Within r2SCAN with half a core hole, an O atom (neighbours Zn at 1.96 Å (which has 4 O), Zn at 2.02 Å (4 O), Zn at 2.06 Å (4 O), In at 2.22 Å (5 O)) in a-InGaZnO4 (cooling rate 270 K/ps) (defect-free, quenched sample 6, 1 eV broadening, energy scale calibrated to ZnO's measured peak) (remark: not checked against measurements; a learned potential made the glass) is found to have a peak cross-section of the O K-edge absorption (1st of 3 peaks) of 1.29 Mb, a peak cross-section of the O K-edge absorption (2nd of 3 peaks) of 0.78 Mb and a peak cross-section of the O K-edge absorption (3rd of 3 peaks) of 0.52 Mb.